Computed values

Crystal	Case	Method	Remark	Log10 of the rate constant of the reaction from the adsorbed state in s⁻¹ (250 °C)
amorphous SiO<sub>2</sub> surface with an OH density of 4.1 nm⁻²	reaction Mo(CO)6 → Mo(CO)5* + CO at a full inhibitor layer of butanoic acid (bound by nPrCOOH + OH* → C4H7O2* + H2O; 3.4 per nm²), less one molecule per cell,, cell footprint 1.45 nm², gas pressure set to 10 Pa	transition-state theory on optB88-vdW//r2SCAN+rVV10	not checked against measurements; one patch of a glass that a learned potential made; the slab has a lower form; with estimated vibrations	0.8
bare W(110) slab	reaction [C5H7O2]* + Mo(NMe2)4 → NMe2* + [C5H7O2]Mo(NMe2)3* (Mo(NMe2)4 = tetrakis(dimethylamido)molybdenum) at a full inhibitor layer of acetylacetone (enol) (bound by Hacac → C5H7O2* + ½ H2; 2.7 per nm²), less one molecule per cell,, cell footprint 1.48 nm², gas pressure set to 10 Pa	transition-state theory on rev-vdW-DF2//r2SCAN+rVV10	not checked against measurements; from a constrained structure, not a true saddle; its electronic state is in doubt; with estimated vibrations	-16.1
a-Si<sub>2</sub>N<sub>2</sub>O with NH<sub>2</sub>, OH and NH surface densities of 1.7, 3.4 and 3.4 nm⁻²	reaction N-H* + Si2H6 → N-SiH2(SiH3)* + H2, cell footprint 1.18 nm², gas pressure set to 10 Pa	transition-state theory on optB88-vdW//r2SCAN+rVV10	r2SCAN+rVV10 missed its lab check on sticking probabilities; its edge-sharing tetrahedra may be unusually reactive; one patch of a glass that a learned potential made; the slab has a lower form; with estimated vibrations	-3.5
amorphous Ta2O5 with 4.7 OH per nm²	reaction HfCp2Cl2 → HfC10H10Cl* + Cl* (HfCp2Cl2 = dichlorobis(cyclopentadienyl)hafnium), 1.27 nm² cell, gas at 10 Pa	transition-state theory on rev-vdW-DF2//r2SCAN+rVV10	this method missed its lab check on sticking probabilities; one patch of a glass that a learned potential made; the slab has a lower form; with estimated vibrations	4.8
a-Si<sub>3</sub>N<sub>4</sub> with 4.3 NH<sub>2</sub>/nm² and 4.3 NH/nm²	reaction N-[C3H7Cl2Si]* + HfCl4 → N-HfCl3* + [C3H7Cl2Si]Cl at a full inhibitor layer of trichloro(propyl)silane (bound by Si(nPr)Cl3 + H* → SiC3H7Cl2* + HCl; 2.6 per nm²), cell footprint 1.16 nm², gas pressure set to 10 Pa	transition-state theory on rev-vdW-DF2//r2SCAN+rVV10	not checked against measurements; a higher saddle may lie on the way; its edge-sharing tetrahedra may be unusually reactive; one patch of a glass that a learned potential made; the slab has a lower form; with estimated vibrations	-16.3
amorphous Al<sub>2</sub>O<sub>3</sub> surface with an OH density of 7.2 nm⁻²	reaction Hf(OiPr)4 → Hf(OiPr)3* + OiPr* (Hf(OiPr)4 = tetraisopropoxohafnium), cell footprint 2.22 nm², gas pressure set to 10 Pa	transition-state theory on ωB97M-V//r2SCAN+rVV10	r2SCAN+rVV10 missed its lab check on sticking probabilities; a higher saddle may lie on the way; an unconfirmed saddle; includes a surface proton's move; one patch of a glass that a learned potential made; other bonds change too; the saddle may be that of another motion; the slab has a lower form; with estimated vibrations	12.2
amorphous TiO<sub>2</sub> surface with an OH density of 4.1 nm⁻²	reaction O-[C4H12NSi]* + TiCl4 → O-TiCl3* + [C4H12NSi]Cl* at a full inhibitor layer of bis(dimethylamino)dimethylsilane (bound by SiMe2(NMe2)2 + H* → SiC4H12N* + C2H7N; 2.0 per nm²), cell footprint 1.46 nm², gas pressure set to 10 Pa	transition-state theory on rev-vdW-DF2//r2SCAN+rVV10	not checked against measurements; one patch of a glass that a learned potential made; with estimated vibrations	2.4
amorphous HfO<sub>2</sub> surface with an OH density of 6.7 nm⁻²	reaction O-H* + HfCp(NMe2)3 → O-Hf(C5H5)(NMe2)2* + HNMe2 (HfCp(NMe2)3 = (cyclopentadienyl)tris(dimethylamido)hafnium) at a full inhibitor layer of methanesulfonic acid (bound by MeSO3H + OH* → CH3SO3* + H2O; 4.2 per nm²), cell footprint 1.19 nm², gas pressure set to 10 Pa	transition-state theory on rev-vdW-DF2//r2SCAN+rVV10	not checked against measurements; a higher saddle may lie on the way; an unconfirmed saddle; one patch of a glass that a learned potential made; with estimated vibrations	-20.2
bare Mo(110)	reaction [C2H5O]* + Mo(NtBu)2(NMe2)2 → NMe2* + [C2H5O]Mo(NtBu)2(NMe2) (Mo(NtBu)2(NMe2)2 = bis(tert-butylimido)bis(dimethylamido)molybdenum) at a full inhibitor layer of ethanol (bound by EtOH → C2H5O* + ½ H2; 5.9 per nm²), less one molecule per cell,, 1.54 nm² cell, gas at 10 Pa	transition-state theory on rev-vdW-DF2//r2SCAN+rVV10	not checked against measurements; a lower path may exist; an unconfirmed saddle; the reference layer relaxed to a lower form; with estimated vibrations	-16.9
amorphous WO<sub>3</sub> surface bearing 4.1 OH groups per square nanometer, a model of the native oxide on W metal	reaction butanal → C4H7O* + H* (by C-H scission), cell footprint 1.46 nm², gas pressure set to 10 Pa	transition-state theory on HSE06-D3(BJ)//r2SCAN+rVV10	r2SCAN+rVV10 missed its lab check on sticking probabilities; a higher saddle may lie on the way; an unconfirmed saddle; its electronic state is in doubt; one patch of a glass that a learned potential made; with estimated vibrations	-11.3
hydroxylated m-ZrO<sub>2</sub>(-111) surface (4.5 bridging OH/nm²)	reaction O-H* + Ru(EtCp)2 → O-Ru(EtCp)* + EtCpH (Ru(EtCp)2 = bis(ethylcyclopentadienyl)ruthenium) at a full inhibitor layer of bis(dimethylamino)dimethylsilane (bound by SiMe2(NMe2)2 + H* → SiC4H12N* + C2H7N; 2.3 per nm²), cell footprint 1.33 nm², gas pressure set to 10 Pa	transition-state theory on HSE06-D3(BJ)//r2SCAN+rVV10	not checked against measurements; from a constrained structure, not a true saddle; its electronic state is in doubt; the reference layer relaxed to a lower form; with estimated vibrations	-53.9
bare Ru(0001)	reaction Hf(NMe2)4 → C8H23HfN4* + H* (by C-H scission; Hf(NMe2)4 = tetrakis(dimethylamido)hafnium) at a full inhibitor layer of 1,2,4-triazole (bound by triazole → C2H3N3*; 3.8 per nm²), less one molecule per cell,, 1.57 nm² cell, gas at 10 Pa	transition-state theory on rev-vdW-DF2//r2SCAN+rVV10	not checked against measurements; an unconfirmed saddle; with estimated vibrations	5.4